LaMnFeGe₂ (space group #119) by DFT-r2SCAN → average QTAIM charge of La 1.48 e, average QTAIM charge of Mn 0.45 e, average QTAIM charge of Fe 0.13 e, average QTAIM charge of Ge -1.03 e